Calculated properties

Measurements on undoped YNbO4 (C2/c) find an optical gap of 4.3 eV (luminescence excitation spectrum).
Q: What does M06-SX give for a Hf-on-Nb substitution in fergusonite YNbO4 (1 in 4)?
A: The calculated largest energy gap near the Fermi level is 4.731 eV, the calculated energy of the lowest unoccupied state relative to the highest occupied state is 0.534 eV, the net magnetic moment of the simulation cell (spin only) is 1 μB and the largest atomic spin magnetic moment is 0.337 μB.

Q: What does r2SCAN give for Sc substituting for Zn in ZnWO4 in P2/c (25% Sc)?
A: The calculated largest energy gap near the Fermi level is 3.321 eV and the calculated energy of the lowest unoccupied state relative to the highest occupied state is 0.104 eV.

Task: estimate the r2SCAN result for the zinc indium tin oxide ZnIn2SnO6 in R3.
Answer: calculated largest energy gap near the Fermi level 1.889 eV and calculated energy of the lowest unoccupied state relative to the highest occupied state 1.889 eV

Q: What does HSE06 give for Al6P5Sb in P3m1?
A: The calculated largest energy gap near the Fermi level is 0.508 eV and the calculated energy of the lowest unoccupied state relative to the highest occupied state is 0.508 eV.

Task: estimate the HSE06 result for a Ca-on-Mg substitution in double perovskite MgLa2PtO6 (1 in 4).
Answer: calculated largest energy gap near the Fermi level 3.735 eV and calculated energy of the lowest unoccupied state relative to the highest occupied state 3.735 eV

Q: What does DSH give for the sodium thallium bromide NaTl3Br4 in Cmmm?
A: The calculated largest energy gap near the Fermi level is 3.477 eV and the calculated energy of the lowest unoccupied state relative to the highest occupied state is 3.477 eV.

Task: estimate the r2SCAN+rVV10 result for Sn substituting for Ga in BaSrGa4O8 in Imm2 (1 in 8).
Answer: calculated largest energy gap near the Fermi level 2.171 eV and calculated energy of the lowest unoccupied state relative to the highest occupied state 0.362 eV

Experimentally, undoped PtS2 (P-3m1) has a band gap of 0.95 eV.
Task: estimate the HSE06 result for a B-on-Pt substitution in 1T-PtS2 in P-3m1 (1 in 9).
Answer: calculated largest energy gap near the Fermi level 0.776 eV and calculated energy of the lowest unoccupied state relative to the highest occupied state 0.000 eV